r2SCAN molecular dynamics predicts that one impact of a neutral 25 eV H atom on bare α-quartz SiO2(0001), closed by siloxane bridges (incident along the normal, aimed at a point 0.1 Å from the highest Si atom, on a line that passes 1.57 Å from O at the top and 1.51 Å from O 0.1 Å below the top, slab at 0 K, depths below the host's highest atom, negative above it) (remark: the pseudopotentials make the closest collision's repulsion too low; one trajectory, not a mean) has a projectile depth at 0.1 fs of -2.41 Å, a projectile depth at 1 fs of -1.78 Å, a projectile depth at 2 fs of -1.15 Å, a projectile depth at 2.9 fs of -0.54 Å, a projectile depth at 4.1 fs of -0.06 Å and a projectile depth at 4.6 fs of -0.18 Å.
r2SCAN molecular dynamics gives one impact of a neutral 35 eV Ar atom on bare non-crystalline Al2O3 (normal incidence, aimed 0.1 Å from the highest Al atom, along a line passing 0.10 Å from Al 0.5 Å below the top and 1.69 Å from O at the top, slab at 0 K, depths measured down from the host's highest atom, negative above it) (remark: one trajectory, not a mean; a learned potential made the glass) a projectile depth at 71.3 fs of -0.94 Å, a projectile depth at 95.1 fs of -1.29 Å and a projectile depth at 120.7 fs of -1.67 Å.
r2SCAN molecular dynamics predicts that one impact of a neutral 25 eV F atom on two-dimensional MoS2 monolayer (normal incidence, impact parameters 1.44 and 1.89 Å to two top-layer S atoms, slab at 0 K, depth measured from the topmost host atom, positive inward) (remark: one trajectory, not a mean) has a projectile depth at 0.6 fs of -2.91 Å, a projectile depth at 4.5 fs of -2.28 Å, a projectile depth at 8.4 fs of -1.65 Å, a projectile depth at 12.3 fs of -1.02 Å, a projectile depth at 16.3 fs of -0.39 Å and a projectile depth at 20.8 fs of 0.23 Å.
r2SCAN molecular dynamics predicts that one impact of a neutral 15 eV Ar atom on O/Mo(110) (2×1), θ = 0.5 ML, threefold-hollow adsorption (impinging along the normal, 0.1 Å off the middle of the widest gap between top atoms, lateral distances 1.57 Å to Mo sitting 0.1 Å below the top and 1.60 Å to Mo sitting 0.1 Å below the top, 0 K slab, depths referenced to the host's top atom (positive below, negative above)) (remark: one trajectory, not a mean) has a projectile depth at 1.3 fs of -3.86 Å, a projectile depth at 8.9 fs of -3.21 Å, a projectile depth at 16.6 fs of -2.56 Å, a projectile depth at 24.5 fs of -1.91 Å, a projectile depth at 33.1 fs of -1.27 Å and a projectile depth at 40 fs of -0.91 Å.
r2SCAN molecular dynamics gives one impact of a neutral 75 eV Ar atom on rearranged form of bare β-Si3N4(0001) (incident along the normal, aimed at a point 0.1 Å from the highest Si atom, on a line that passes 0.10 Å from Si 0.6 Å below the top and 1.66 Å from N at the top, slab at 0 K, at the moment of the greatest force on the projectile) (remark: the slab is thin for this impact; one trajectory, not a mean) a projectile depth below the topmost host atom (negative if above) of -0.47 Å.
r2SCAN molecular dynamics gives one impact of a neutral 25 eV C atom on p(2×2) asymmetric-dimer model of clean Si(100) (incidence along the surface normal, impact parameter 1.79 Å with respect to first-layer Si and 0.84 Å with respect to Si at 1.4 Å depth, surface temperature 0 K, depth counted downward from the top host atom) (remark: one trajectory, not a mean) a projectile depth at 18.4 fs of 0.66 Å, a projectile depth at 19 fs of 0.74 Å, a projectile depth at 39.3 fs of 2.49 Å, a projectile depth at 71.4 fs of 3.64 Å, a projectile depth at 163.8 fs of 2.69 Å and a projectile depth at 286.3 fs of 3.10 Å.